amorphous oxide with a metal composition of In:Ga:Zn = 3:2:1, Ga atom (bonded to 4 O; to 5 O without the defect; 2.22 Å from the defect) at an O vacancy (charge +2; the missing O was bonded to 1 In and 2 Ga; nearest metals In at 1.9 Å, Ga at 2.2 Å, Ga at 2.7 Å, Ga at 3.4 Å and Ga at 3.5 Å)
functional: HSE06 on r2SCAN geometries
remark: such values missed their lab check; a learned potential made the glass; includes a lasting rearrangement of the glass
quadrupole coupling C_Q of ⁷¹Ga: 19.8 MHz

bixbyite In2O3 (Ia-3, no. 206), chromium at the indium position (CrIn), charge +2, spin 1/2, on the In site with 6 O at a mean 2.19 Å, about C2 symmetry, nucleus: In with 6 O at 2.10 to 2.47 Å, 3.46 Å from the atom with the most spin, mean of 2 alike
functional: PBEsol on HSE06 geometries
remark: the isotropic part lacks core polarization
isotropic ¹¹⁵In hyperfine coupling a: 26.6 MHz
axial ¹¹⁵In hyperfine coupling b (A∥ = a + 2b): 0.74 MHz